formula  space group  system  theory  remark  result
Hf-for-Si substitution near the HfO2/Si(001) interface  -  1.3 Å into the Si from interface 2, the lower (001) face of Si against HfO2, at a site bonded to 4 Si, Fermi level at the VBM of Si, against hcp Hf and Si  r2SCAN meta-GGA  one site in one model; includes a wider rearrangement of the stack; not converged with the cell's size; its depth differs with its charge; not checked against measurements  formation energy for a defect charge of +2 1.21 eV
adsorbed SiH2SiH2 on Sc–Si-terminated ScSi(010) (lattice constants ordered c < a < b)  -  -  optB88-vdW//rev-vdW-DF2  the same calculation in rev-vdW-DF2 missed its lab check  ΔE_f [SiH4(g)/H2(g) reference] -1.57 eV
CH2CCHN adsorbed on the Al/Cu-terminated (101) surface of θ-CuAl2  -  -  RPBE//rev-vdW-DF2  the same calculation in rev-vdW-DF2 missed its lab check; the surface itself rearranges  formation energy relative to CH4(g), NH3(g) and H2(g) 5.12 eV
adsorbed H atom on CO-precovered Mo(110), CO precoverage 10.7 × 10¹⁴ cm⁻²  -  1.12 nm² surface supercell  rev-vdW-DF2  this method missed its lab check on clean surfaces  formation energy referenced to gas-phase H2 -0.52 eV; adsorption energy relative to that on the clean surface (positive = destabilized) 0.18 eV
CHF2 adsorbed on Rh(100)  -  -  rev-vdW-DF2  this method missed its lab check  formation energy relative to HF(g), CH4(g) and H2(g) 1.69 eV
interstitial H near the SiO2/Ge(001) interface  -  1.0 Å into amorphous SiO2 from interface 2, bonded to 1 O at charge +1 and to 1 Ge at charge -1, E_F at the Ge VBM, H2 molecule reference  HISS  one site in one model; its rebonding leaves an atom further out short of a bond; its depth differs with its charge; not checked against measurements  formation energy for a defect charge of -1 1.62 eV
O_i in amorphous InGaZnO4 with a low mass density of 5.53 g/cm³  -  site hosting a peroxide (O–O) dimer at q = 0, O neighbours In at 2.29, 2.29 Å and O neighbours In at 2.12, 2.22, 2.31 Å, n-type limit with E_F at the CBM, O chemical potential from ½O2  HSE06 hybrid DFT  a learned potential made the glass; not checked against measurements, and a related check on crystals missed; one site in one model; a lower form exists  energy of formation for charge state -2 -1.17 eV
V_C near the interface of SiO2 on the 4H polytype of SiC, (1-100) face  -  1.2 Å into the 4H-SiC from interface 2, at a site bonded to 4 Si, Fermi level at the VBM of 4H-SiC, against graphite  r2SCAN meta-GGA  one site in one model; the carrier is trapped on other atoms nearby; involves a charge that breaks a bond of the interface's own; not checked against measurements  formation energy for a defect charge of -2 8.97 eV
W(CO)3/W(110) adsorption system  -  -  rev-vdW-DF2  this method missed its lab check  formation energy referenced to solid W and gas-phase CH4, H2O and H2 2.56 eV
O interstitial near the amorphous HfO2/amorphous In3GaZn2O8 interface  -  in a-HfO2, 5.1 Å from interface 1, nearest neighbours 3 Hf + 1 O (q = +2) and 3 Hf (q = -2), E_F at the top of the a-In3GaZn2O8 valence band, vs. O2 molecules  HSE06 hybrid DFT  one site in one model; the defect moves or rebonds away from this site; a charge may be bound only by the small cell; not checked against measurements  formation energy for a defect charge of +1 1.11 eV
self-trapped holes (a peroxide at charge +2) in amorphous Ga-Zn oxide (Ga:Zn = 1:1)  -  on atoms within a few Å of an O site at the top of the valence band, originally bonded to Ga at 1.99 Å, Zn at 2.00 Å, Zn at 2.04 Å, Ga at 2.05 Å, Fermi level at the conduction band minimum, against the perfect film  HSE06 (relaxed in HSE06)  a learned potential made the glass; not checked against measurements, and a related check on crystals missed; one site in one model  energy of formation for charge state +2 4.01 eV
SiH3SiH2 adsorbed on Co/Si-terminated CoSi(100) precovered with 1.9 (EtCp) per nm²  -  1.56 nm² surface supercell  RPBE//rev-vdW-DF2  the same calculation in rev-vdW-DF2 missed its lab check on clean surfaces  ΔE_f [SiH4(g)/H2(g) reference] -1.23 eV
CH2CC/Ir(100) adsorption system  -  -  r²SCAN+rVV10//rev-vdW-DF2  the same calculation in rev-vdW-DF2 missed its lab check  ΔE_f [CH4(g)/H2(g) reference] 2.71 eV
adsorbed Ni(CO)2 on Al-terminated NiAl(100)  -  -  r²SCAN+rVV10//rev-vdW-DF2  the same calculation in rev-vdW-DF2 missed its lab check  formation energy referenced to solid Ni and gas-phase CH4, H2O and H2 2.05 eV
SiH2I adsorbate on a C54-type TiSi2(111) slab with Si termination and 3.7 preadsorbed N(CH3)2 per nm²  -  1.36 nm² surface supercell  optB88-vdW//rev-vdW-DF2  the same calculation in rev-vdW-DF2 missed its lab check on clean surfaces  formation energy relative to SiH4(g), HI(g) and H2(g) -1.08 eV; adsorption energy relative to that on the clean surface (positive = destabilized) 0.37 eV
interstitial H near the interface of Si3N4 on Si(001)  -  1.5 Å into the amorphous Si3N4 from interface 2, bonded to 1 N at charge +1, bonded to 1 Si at charge -1, Fermi level at the VBM of Si, against H2 molecules  HSE06 hybrid DFT  one site in one model; its depth differs with its charge; not checked against measurements  formation energy for a defect charge of -1 1.46 eV
rhodium monosilicide (RhSi)  No. 62  neutral Rh-site vacancy, chemical potentials bounded by the elemental phases or spontaneous vacancy formation, competing compounds not considered  optB86b-vdW on r²SCAN geometries  not checked against measurements  formation energy under Rh-rich conditions 2.73 eV; formation energy under Si-rich conditions 1.16 eV
a-In-Ga-Zn-O (In:Ga:Zn = 1:2:1) containing an O_i defect  -  at a site where it rests at charge 0 as a peroxide ion, with O bonded to In at 2.11 Å, In at 2.21 Å, and O bonded to Zn at 2.03 Å, Zn at 2.21 Å, In at 2.25 Å, Fermi level at the conduction band minimum, against ½O2  HSE06 (relaxed in HSE06)  a learned potential made the glass; not checked against measurements, and a related check on crystals missed; one site in one model  energy of formation for charge state 0 0.55 eV; energy of formation for charge state -1 0.40 eV; energy of formation for charge state -2 -1.04 eV
interstitial O atom near the interface of SiO2 with GaN(1-100)  -  5.4 Å into the GaN from interface 1, bonded to 4 Ga at charge +2, bonded to 1 Ga + 1 N at charge 0, Fermi level at the VBM of GaN, against O2 molecules  HSE06 hybrid DFT  one site in one model; includes a wider rearrangement of the stack; the defect moves or rebonds away from this site; not checked against measurements  formation energy for a defect charge of +2 -1.04 eV; formation energy for a defect charge of +1 0.17 eV
interstitial H near the interface of HfO2/SiO2 on Si(001)  -  1.4 Å into the amorphous SiO2 from interface 1, the upper (001) face of Si against SiO2, bonded to 2 Si at charge +1, bonded to 1 Si at charge -1, Fermi level at the VBM of Si, against H2 molecules  r2SCAN meta-GGA  one site in one model; its rebonding leaves an atom further out short of a bond; not checked against measurements  formation energy for a defect charge of 0 1.02 eV; formation energy for a defect charge of -1 1.66 eV
an In vacancy near the interface of Al2O3 on cation-terminated In0.5Ga0.5As(001)  -  9.3 Å into the In0.5Ga0.5As from interface 2, the lower cation-terminated (001) face of In0.5Ga0.5As against Al2O3, at a site bonded to 4 As, Fermi level at the VBM of In0.5Ga0.5As, against tetragonal In  HSE06 hybrid DFT  one site in one model; the defect moves or rebonds away from this site; a hybrid's energy for a metal is a doubtful reference; not checked against measurements  formation energy for a defect charge of +3 2.73 eV; formation energy for a defect charge of +2 3.14 eV; formation energy for a defect charge of +1 2.95 eV
adsorbed SiHI on the mixed Ru/Si-terminated (110) surface of CsCl-type RuSi with a precoverage of 14.4 Si atoms per nm²  -  0.97 nm² surface supercell  rev-vdW-DF2  this method missed its lab check on clean surfaces; the surface itself rearranges  formation energy relative to SiH4(g), HI(g) and H2(g) -1.20 eV; adsorption energy relative to that on the clean surface (positive = destabilized) 0.63 eV
O interstitial near the amorphous Al2O3/bixbyite In2O3(001) interface  -  0.0 Å into the amorphous Al2O3 from interface 2, bonded to 2 Al + 1 O at charge +2, bonded to 4 In at charge -2, Fermi level at the VBM of bixbyite In2O3, against O2 molecules  HSE06 hybrid DFT  one site in one model; not checked against measurements  formation energy for a defect charge of +1 0.24 eV; formation energy for a defect charge of 0 1.30 eV
Mo(cyclo[CCHCHCHCH])Cp adsorbed on Mo/Si-terminated tetragonal MoSi2(110)  -  -  r²SCAN+rVV10//rev-vdW-DF2  the same calculation in rev-vdW-DF2 missed its lab check; an adsorbate's ring lies on the surface, and has nearly left its metal  E_form (ref. Mo(s), CH4(g), H2(g)) 11.19 eV
COOH adsorbed on Ru(10-15) precovered with 1.8 PhEt per nm²  -  1.69 nm² cell, PhEt: ethylbenzene  r²SCAN+rVV10//rev-vdW-DF2  the same calculation in rev-vdW-DF2 missed its lab check on clean surfaces  formation energy relative to H2O(g), CH4(g) and H2(g) 0.89 eV
an O vacancy near the interface of amorphous ZrO2 on amorphous Al2O3  -  2.0 Å into the amorphous ZrO2 from interface 1, at a site bonded to 3 Zr, Fermi level at the VBM of amorphous ZrO2, against O2 molecules  HSE06 hybrid DFT  one site in one model; not checked against measurements  formation energy for a defect charge of 0 6.29 eV
N interstitial near the amorphous Al2O3/amorphous InGaZnO4 interface  -  1.1 Å into the amorphous InGaZnO4 from interface 1, bonded to 1 Ga + 2 O at charge +3, bonded to 1 Al + 1 Ga + 1 O + 1 Zn at charge -1, Fermi level at the VBM of amorphous InGaZnO4, against N2 molecules  HSE06 hybrid DFT  one site in one model; not converged with the cell's size; not checked against measurements  formation energy for a defect charge of +3 -3.39 eV
a-In2O3 with interstitial O  -  where, in charge state 0, a peroxide bond joins an O with 2.12 and 2.20 Å bonds to In and an O with 2.17 and 2.21 Å bonds to In, E_F at the conduction band bottom, referenced to half the energy of O2  HISS  a learned potential made the glass; not checked against measurements, and a related check on crystals missed; one site in one model; includes a lasting rearrangement of the glass  energy of formation for charge state -2 -0.89 eV
Al(CH3)3Cl at Al-terminated ZrAl3(110) (D0₂₃ phase)  -  -  rev-vdW-DF2  this method missed its lab check  formation energy referenced to solid Al and gas-phase CH4, HCl and H2 -0.35 eV
O interstitial in amorphous Ga-Zn-O (Ga:Zn = 5:1)  -  at a site where it rests at charge 0 as a peroxide ion, with O bonded to Ga at 1.89 Å, and O bonded to Ga at 1.93 Å, Ga at 1.96 Å, Fermi level at the conduction band minimum, against ½O2  r2SCAN meta-GGA  a learned potential made the glass; not checked against measurements, and a related check on crystals missed; a single hole may be bound too weakly; one site in one model; a lower form of another sort isn't counted  energy of formation for charge state -1 -0.10 eV
AlH(Me-amd) adsorbed on Al/Cu-terminated η2-CuAl(001) (axes b < c < a)  -  Me-amd: N,N'-dimethylacetamidinate  optB88-vdW//rev-vdW-DF2  the same calculation in rev-vdW-DF2 missed its lab check  formation energy referenced to solid Al and gas-phase CH4, NH3 and H2 1.35 eV
Ga vacancy point defect near the junction of GaN(0001) and Al0.25Ga0.75N lattice-coherent with it in the plane  -  d = 3.6 Å into GaN from interface 1, the (0001) (Ga-polar) face of GaN against Al0.25Ga0.75N, 4-fold N coordination, Fermi level at the GaN valence-band maximum, vs. α-Ga  r2SCAN meta-GGA  one site in one model; a broken-symmetry spin state; not checked against measurements  formation energy for a defect charge of +1 7.39 eV